{"formula": "zinc blende indium mononitride", "case": "Li substitutional on In (LiIn), site fraction 1/27", "xc": "HSE06 hybrid DFT", "computed E_LUMO − E_HOMO [eV]": 0.000, "total spin moment m_s of the cell [μB]": 2, "maximum spin magnetic moment on a single atom [μB]": 0.377}
{"formula": "In6Ga2As5Sb3", "sg": "Cm", "xc": "SOGGA11", "computed E_LUMO − E_HOMO [eV]": 0.000}
{"formula": "ordered Ga0.25Al0.75As0.5Sb0.5", "sg": "R3m", "case": "neutral antisite Ga on the Sb sublattice (GaSb) (next to 3 Al and 1 Ga), 32 atoms per supercell", "xc": "HSE06 hybrid DFT", "computed E_LUMO − E_HOMO [eV]": 0.000}
{"formula": "Fr2AsCl5", "sg": "I4mm", "case": "neutral Cl vacancy defect (VCl) (site 2 of 2), 32 atoms per supercell", "xc": "HSE06 hybrid DFT", "computed E_LUMO − E_HOMO [eV]": 2.114, "total spin moment m_s of the cell [μB]": 1, "maximum spin magnetic moment on a single atom [μB]": 0.403}
{"formula": "Ge11C", "sg": "C2", "case": "Al substitutional on Ge (AlGe) (site 6 of 6), site fraction 1/22", "xc": "GGA-PBEsol", "computed E_LUMO − E_HOMO [eV]": 0.000}
{"formula": "YMnGeO5", "sg": "P-1", "case": "Al substitutional on Ge (AlGe), site fraction 1/4", "xc": "GGA-PBEsol", "computed E_LUMO − E_HOMO [eV]": 0.208}
{"formula": "Cr3AgO8", "sg": "P-1", "case": "Mn substituting for Cr (6-fold site), 1 in 9", "xc": "GGA-PBEsol", "remark": "doubtful: it relaxed to a cell whose proportions differ from the given one's by over 8%", "computed E_LUMO − E_HOMO [eV]": 0.000}
{"formula": "ordered MgSn0.5Ge0.5N2", "sg": "Pc", "case": "neutral Sn vacancy defect (VSn), 32 atoms per supercell", "xc": "HSE06@PBE", "computed E_LUMO − E_HOMO [eV]": 1.423, "total spin moment m_s of the cell [μB]": 4, "maximum spin magnetic moment on a single atom [μB]": 0.285}
{"formula": "CsFeMo2O8", "sg": "P-3", "case": "neutral O vacancy (4-fold site), 36-atom cell", "xc": "GGA-PBEsol", "remark": "not the ground state", "computed E_LUMO − E_HOMO [eV]": 0.000}
{"formula": "Sn3SeTe2", "sg": "P-3m1", "case": "As substitutional on Se (AsSe), site fraction 1/4", "xc": "WC", "computed E_LUMO − E_HOMO [eV]": 0.000}
{"formula": "stannite Cu2HgGeS4", "sg": "I-42m", "case": "Pb substituting for Ge, 1 in 4", "xc": "vdW-DF3-opt1", "computed E_LUMO − E_HOMO [eV]": 0.000}
{"formula": "Pb6S5Se", "sg": "P-3m1", "xc": "GGA-PBEsol", "computed E_LUMO − E_HOMO [eV]": 0.176}
{"formula": "Ca5CoO6", "sg": "C2/m", "case": "neutral Ca vacancy (site 1 of 3), 36-atom cell", "xc": "DFT-LDA", "computed E_LUMO − E_HOMO [eV]": 0.000}
{"formula": "V2Si2O7", "sg": "C2/m", "case": "In substitutional on Si (In_Si), site fraction 1/6", "xc": "GGA-PBEsol", "computed E_LUMO − E_HOMO [eV]": 0.000}
{"formula": "PbSnSSe", "sg": "R3m", "case": "neutral S vacancy defect (VS) (next to 6 Pb), 32 atoms per supercell", "xc": "HSE06 hybrid DFT", "computed E_LUMO − E_HOMO [eV]": 0.000}
{"formula": "Ga6P4AsSb", "sg": "P3m1", "xc": "OFR2", "computed E_LUMO − E_HOMO [eV]": 0.034}
{"formula": "MgAg2SnS4", "sg": "P-42m", "case": "As substituting for S, 1 in 16", "xc": "BLYP", "computed E_LUMO − E_HOMO [eV]": 0.080}
{"formula": "ordered In0.4Ga0.6P0.2Sb0.8", "sg": "Cm", "xc": "BEEF-vdW", "computed E_LUMO − E_HOMO [eV]": 0.000}
{"formula": "In6AlSb7", "sg": "Cm", "case": "Pb substitutional on In (PbIn) (site 4 of 6), site fraction 1/18", "xc": "DFT-LDA", "computed E_LUMO − E_HOMO [eV]": 0.000}
{"formula": "In2GaAsSb2", "sg": "P-4m2", "case": "neutral antisite In on the As sublattice (InAs), 24 atoms per supercell", "xc": "BEEF-vdW", "computed E_LUMO − E_HOMO [eV]": 0.000}
{"formula": "Li2PbSnS2Se2", "sg": "C2", "case": "As substitutional on S (AsS), site fraction 1/8", "xc": "MN15", "computed E_LUMO − E_HOMO [eV]": 2.549, "total spin moment m_s of the cell [μB]": 1, "maximum spin magnetic moment on a single atom [μB]": 0.365}
{"formula": "scheelite hafnium germanate", "case": "W substitutional on Ge (WGe), site fraction 1/4", "xc": "HISS", "computed E_LUMO − E_HOMO [eV]": 3.300, "total spin moment m_s of the cell [μB]": 2, "maximum spin magnetic moment on a single atom [μB]": 1.038}
{"formula": "TaNb5As2P4", "sg": "P1", "case": "Zr substitutional on Ta (ZrTa), site fraction 1/4", "xc": "HSE06 hybrid DFT", "computed E_LUMO − E_HOMO [eV]": 0.000}
{"formula": "CdSnSe2", "sg": "P-1", "case": "neutral Cd vacancy defect (VCd) (site 1 of 2), 24 atoms per supercell", "xc": "HSE06 hybrid DFT", "computed E_LUMO − E_HOMO [eV]": 0.000}